DFT results

In3Na5O4 in Pmm2, +1% axial strain in the [010] direction by r²SCAN+D3(BJ) (remark: doubtful) -> density of states within about 0.4 eV of the Fermi level 0.119 states/eV per atom
HfFe6Ga6 in Immm, (001) in-plane biaxial strain of -1.5% by LDA -> density of states within about 0.4 eV of the Fermi level 0.698 states/eV per atom, spin polarisation near the Fermi level -28.00 %, largest spin moment on one atom 1.545 μB, energy relative to the unstrained cell 6.907 meV/atom, mean in-plane stress, positive in tension -5.767 GPa
Pt4Se7Te in Cm, -2.4% biaxial strain in the (001) plane by r²SCAN+D3(BJ) -> density of states within about 0.4 eV of the Fermi level 0.260 states/eV per atom, energy relative to the unstrained cell 8.255 meV/atom, mean in-plane stress, positive in tension -2.590 GPa
InB7N8 in Imm2 by optB88-vdW -> density of states within about 0.4 eV of the Fermi level 0.040 states/eV per atom
RbTe2O6 in Fd-3m, on the lattice of KTe2O6 by r2SCAN -> density of states within about 0.4 eV of the Fermi level 0.059 states/eV per atom
Fe7Ge4 in P-6m2 by r2SCAN -> density of states within about 0.4 eV of the Fermi level 0.582 states/eV per atom, spin polarisation near the Fermi level -41.40 %, largest spin moment on one atom 2.780 μB
MnCuZnAl in P4mm, +3.38% shear deformation between [100] and [001] by MS2 -> density of states within about 0.4 eV of the Fermi level 0.409 states/eV per atom, spin polarisation near the Fermi level -22.18 %, largest spin moment on one atom 2.969 μB
In4Ga2N3As3 in Cm by PBEsol -> density of states within about 0.4 eV of the Fermi level 0.151 states/eV per atom
HfZrMo2Si2 in Pmc21, (001) in-plane biaxial strain of -0.8% by r2SCAN -> density of states within about 0.4 eV of the Fermi level 0.417 states/eV per atom, energy relative to the unstrained cell 2.386 meV/atom, mean in-plane stress, positive in tension -2.779 GPa
HfTa2Nb4N7 in Cm, (001) in-plane biaxial strain of +1% by vdW-DF-C09 -> density of states within about 0.4 eV of the Fermi level 0.372 states/eV per atom
RuCo4Si10 in Immm by r2SCAN -> density of states within about 0.4 eV of the Fermi level 0.388 states/eV per atom
Hf4CN2 in F222 by PBE -> density of states within about 0.4 eV of the Fermi level 0.479 states/eV per atom